Q: What does r2SCAN+rVV10 give for Sr3AlSb3 (Cmce) (at 300 K)?
A: The frequency below which heat is carried in 100 nm grains (50%) is 39 cm-1 and the frequency below which heat is carried in 100 nm grains (90%) is 93 cm-1.